Computed values

With r2SCAN + T-matrix and Boltzmann transport, we obtain for the point defect Sn_C in 4H-SiC (4H structure, h site of the C sublattice, 1e20 uncharged defects per cm³, mean over all directions) (remark: this method missed its lab check) a reduction in lattice thermal conductivity at 300 K of 66 % and an excess thermal resistivity at 300 K of 4.6 m K/kW.
Calculations on interstitial Ni in BN (space group F-43m) (charge +2, 2 unpaired electrons, no free-carrier scattering, 1e20 defects/cm³) with r2SCAN + T-matrix and Boltzmann transport (remark: this method missed its lab check on dopants that give free carriers; the defect's scattering is probably a little low; leaves out scattering by the defect's spin or reorientation; rough, as a distortion around the defect is nearly unstable) yield a reduction in lattice thermal conductivity at 300 K of 70 % and an excess thermal resistivity at 300 K of 2.9 m K/kW.
Calculations on the point defect Ni_Si in Si (charge q = 0, n_def = 1×10²⁰ cm⁻³) with r2SCAN + T-matrix and Boltzmann transport (remark: this method missed its lab check; the change in the bonds probably reaches beyond the atoms calculated; rough, as its electronic state depends on the k-points; rough, as an atom is too loosely held to be harmonic) yield a reduction in lattice thermal conductivity at 300 K of 77 % and an excess thermal resistivity at 300 K of 21 m K/kW.
With HSE06 (partly with r2SCAN force constants) + T-matrix and Boltzmann transport, we obtain for a vacancy on C's site in C (space group Fd-3m) (charge +2, no free-carrier scattering, 1e20 defects/cm³) (remark: the same calculation in r2SCAN missed its lab check on dopants that give free carriers; from a small supercell, whose images affect the defect strongly; a lower structure may have been missed; this charge state may not be the stable one) a reduction in lattice thermal conductivity at 300 K of 73 % and an excess thermal resistivity at 300 K of 1.0 m K/kW.
With HSE06 (partly with r2SCAN force constants) + T-matrix and Boltzmann transport, we obtain for the point defect P_O in β-Ga2O3 (space group C2/m, no. 12) (three-coordinate oxygen site (two Ga_tet neighbors), defect charge -1, P relaxed off-center, electron–phonon scattering not included, 1 × 10²⁰ defects per cm³, isotropic average) (remark: the same calculation in r2SCAN missed its lab check on dopants that give free carriers; the defect's scattering is probably a little low; probably a little high, from the phonon mesh) a reduction in lattice thermal conductivity at 300 K of 21 % and an excess thermal resistivity at 300 K of 17 m K/kW.
Calculations on B on N's site in wurtzite GaN (space group P63mc) (charge +4, B relaxed off the site, like an interstitial beside a vacancy, no free-carrier scattering, 1e20 defects/cm³, averaged over directions) with r2SCAN + T-matrix and Boltzmann transport (remark: this method missed its lab check on dopants that give free carriers; the defect's scattering is probably a little low; rough, as a distortion around the defect is nearly unstable) yield a reduction in lattice thermal conductivity at 300 K of 78 % and an excess thermal resistivity at 300 K of 15 m K/kW.
With PBEsol (partly with r2SCAN force constants) + T-matrix and Boltzmann transport, we obtain for the point defect Ca_Ga in ZnInGaO4 (space group R3m, no. 160) (orientationally averaged, ordered configuration, 1×10²⁰ cm⁻³ defects in the -1 charge state, without scattering by free carriers) (remark: the same calculation in r2SCAN missed its lab check on dopants that give free carriers; the defect's scattering is probably a little low; the real, disordered material conducts heat much less well; probably a little high, from the phonon mesh) a reduction in lattice thermal conductivity at 300 K of 10 % and an excess thermal resistivity at 300 K of 4.9 m K/kW.
With PBEsol (partly with r2SCAN force constants) + T-matrix and Boltzmann transport, we obtain for substitutional erbium on the indium site in bixbyite In$_{2}$O$_{3}$ (C2-symmetric In site, neutral, 1e20 defects/cm³) (remark: the same calculation in r2SCAN missed its lab check) a reduction in lattice thermal conductivity at 300 K of 4.5 % and an excess thermal resistivity at 300 K of 3.7 m K/kW.